crystal	case	method	remark	result
amorphous In-Ga-Zn-O (In:Ga:Zn = 5:1:6)	O atom (bonded to 3 In and 1 Zn; 3.66 Å from the defect) at an O vacancy (charge 0; the missing O was bonded to 1 In, 1 Ga and 2 Zn; nearest metals Ga at 1.4 Å, Zn at 1.6 Å, Zn at 1.7 Å, In at 2.7 Å and Zn at 3.3 Å)	LAK on r2SCAN geometries	such values missed their lab check; a learned potential made the glass	quadrupole coupling C_Q of ¹⁷O -1.66 MHz
amorphous In-Ga-Zn-O (In:Ga:Zn = 1:2:1)	O atom (bonded to 1 In and 2 Ga at 1.86 to 2.14 Å), no defects, quench #6	r²SCAN	such values missed their lab check; a learned potential made the glass	quadrupole coupling C_Q of ¹⁷O 5.45 MHz; field-gradient asymmetry η 0.18
In-Zn-O in the amorphous phase (In:Zn at. ratio 1:5)	O atom (bonded to 1 In and 3 Zn; 2.83 Å from the defect) at an O vacancy (charge 0; the missing O was bonded to 1 In and 3 Zn; nearest metals Zn at 1.7 Å, Zn at 1.7 Å, Zn at 1.7 Å, In at 2.5 Å and In at 3.4 Å)	HSE06 on r2SCAN geometries	such values missed their lab check; a learned potential made the glass	quadrupole coupling C_Q of ¹⁷O 0.98 MHz
Ga-Zn-O in the amorphous phase (Ga:Zn at. ratio 1:2)	O atom (bonded to 1 Ga and 3 Zn; 3.06 Å from the defect) at an O vacancy with one H 2.4 Å away (charge -1; as H on metal; the missing O was bonded to 1 Ga and 3 Zn; the metals nearest to the vacant site are Zn at 1.6 Å, Ga at 1.8 Å, Zn at 2.0 Å, Zn at 2.5 Å and Zn at 3.5 Å)	r²SCAN	such values missed their lab check; a learned potential made the glass; metals trap two of the electrons, and in HSE06 such forms are almost never as stable as charge +1	quadrupole coupling C_Q of ¹⁷O 3.30 MHz; field-gradient asymmetry η 0.30
Ga-Zn-O in the amorphous phase (Ga:Zn at. ratio 5:1)	O atom (bonded to 2 Ga and 1 Zn; 2.61 Å from the defect) at interstitial H (charge -1; as H on metal; nearest metals Ga at 1.5 Å, Ga at 2.4 Å, Ga at 2.6 Å, Ga at 3.0 Å and Ga at 3.1 Å)	HSE06 on r2SCAN geometries	such values missed their lab check; a learned potential made the glass; usually not the lowest form at this charge	quadrupole coupling C_Q of ¹⁷O 5.21 MHz
amorphous In-Zn oxide (In:Zn = 1:2)	O atom (bonded to 1 In and 3 Zn; 1.57 Å from the defect) at an O vacancy (charge +2; the missing O was bonded to 2 In and 2 Zn; nearest metals Zn at 1.7 Å, In at 2.2 Å, In at 2.3 Å, Zn at 2.9 Å and Zn at 3.2 Å)	LAK on r2SCAN geometries	such values missed their lab check; a learned potential made the glass	quadrupole coupling C_Q of ¹⁷O 1.68 MHz
amorphous In-Ga-Zn-O (In:Ga:Zn = 2:3:1)	O atom (bonded to 2 In and 1 Ga; 2.99 Å from the defect) at an O vacancy with one H 2.5 Å away (charge -1; as H on metal; the missing O was bonded to 2 In, 1 Ga and 1 Zn; the metals nearest to the vacant site are In at 1.6 Å, Ga at 1.7 Å, Zn at 2.3 Å, In at 2.6 Å and In at 3.5 Å)	LAK on r2SCAN geometries	such values missed their lab check; a learned potential made the glass; metals trap two of the electrons, and in HSE06 such forms are almost never as stable as charge +1	quadrupole coupling C_Q of ¹⁷O 5.76 MHz
In-Zn-O in the amorphous phase (In:Zn at. ratio 2:1)	O atom (neighbours In at 2.16 Å (which has 5 O), In at 2.16 Å (6 O), In at 2.22 Å (5 O), In at 2.41 Å (6 O); 2.7 Å from the defect) at interstitial H (charge -1; as H on metal; nearest metals In at 1.9 Å, In at 1.9 Å, In at 2.5 Å, In at 3.1 Å and In at 3.4 Å)	HSE06 on r2SCAN geometries	such values missed their lab check; a learned potential made the glass; the structure isn't a minimum in HSE06; usually not the lowest form at this charge; includes a lasting rearrangement of the glass	quadrupole coupling C_Q of ¹⁷O 3.35 MHz; field-gradient asymmetry η 0.54